Simulation summary

formula, symmetry, case, method, result
RbSbO3, Pnn2, -, r2SCAN+rVV10, heat of formation -1.8 eV per atom
La3AgSiSe7, P63, -, r2SCAN+rVV10, computed band gap 1.9 eV
Zr2N, I41/amd, -, r2SCAN meta-GGA, heat of formation -1.4 eV per atom
Ni2Si4O11, P1, -, r2SCAN+U, computed band gap 1.0 eV
Mg2Be3Te5, P21, -, r2SCAN+rVV10, bulk modulus B0 50 GPa
Co2TeO6, P-31m, -, r2SCAN+U+rVV10, heat of formation -1.1 eV per atom
Al3In3Zn4Sb2N12, P1, -, G₀W₀@r2SCAN (with r2SCAN's spin-orbit coupling added), "computed min. direct gap (G0W0, incl. SOC) 2.07 eV; computed direct QP gap minus fundamental QP gap (G_0W_0, SOC included) 0.00 eV"
eta-carbide-type Ir2Ti4O, -, -, r2SCAN meta-GGA, shear elastic modulus 92 GPa; Young modulus 243 GPa
Pt2Co, I4/mmm, (103) slab, r2SCAN meta-GGA, electron work function 5.2 eV
Ta4Mn5O15, P3c1, -, HSE06 hybrid DFT, net spin moment 0.0 μB/atom
Ba6Zn6Ge6O25, P1, -, HSE06 hybrid DFT, computed minimum direct energy gap 4.70 eV; computed band gap with SOC 4.69 eV
Sc4CsSe6, P2/m, -, r2SCAN meta-GGA, shear elastic modulus 21 GPa; Young modulus 52 GPa